At the hybrid DFT (HSE06) level, V₂MoO₆ in P3̄1m, no. 162 (under biaxial strain of +3.6% in the (0001) plane, other dimensions fixed) shows a net spin moment of 0.44 μB/atom.

At the r2SCAN+D3(BJ) level, SiH₈ in I4̄m2, no. 119 (remark: doubtful) shows a hole effective mass (harmonic mean over directions) of 3.254 m₀.

At the SCAN level, FePt in R3̄m, no. 166 shows a net spin moment of 1.65 μB/atom. Experimentally, FePt (L1_0, P4/mmm) has a saturation moment per atom of 1.7 μB (approximate value, magnetometry).

According to hybrid DFT (HSE06), Mn₅Co in P6̄2m, no. 189 has a computed energy gap of 0.00 eV.

At the DFT-PBEsol level, Hf8V3CrIr4 in Pm-3m shows a formation energy of -0.49 eV/atom.

At the MVS level, K₃CeSb₂S₈ in P2₁/c, no. 14 shows a maximum local spin moment of 1.087 μB.

According to DFT-PBEsol, Zn₄SSe₂Te in P4̄m2, no. 115 has a D_calc of 5.255 g/cm³, a mean nearest-neighbour distance of 2.434 Å, a cell length a of 4.027 Å, a unit cell dimension c of 11.29 Å and an average Zn-site bond length (4 nearest neighbors) of 2.461 Å.

At the hybrid DFT (HSE06) level, WAlSe4 in C2/m shows a computed energy gap of 0.00 eV.